cesium potassium selenide (CsKSe) (space group No. 129) by MVS → hole effective mass (harmonic mean over directions) 1.894 m_e
potassium lanthanum titanium oxide (KLaTi2O6) (space group No. 12) by GGA-PBEsol → hole effective mass (harmonic mean over directions) 1.424 m_e, arithmetic mean of the Voigt and Reuss shear moduli 39.84 GPa, Young's modulus E in the Hill approximation 105.8 GPa, Poisson's ratio from the Hill-averaged bulk and shear moduli 0.327, polycrystalline longitudinal sound velocity 6.484 km s⁻¹
Ga2Si2O7 (space group C2/m) by r²SCAN (remark: doubtful) → hole effective mass (harmonic mean over directions) 1.598 m_e
Rb2SrCdAs2 (space group P-4m2) by PBEsol+SOC → hole effective mass (harmonic mean over directions) 0.826 m_e